Compound, Symmetry, Method, Remark, E_form [eV per atom]
Ba3Te7Zr2, I4/mmm, r2SCAN, doubtful: it includes the strain energy of another functional's geometry, -1.46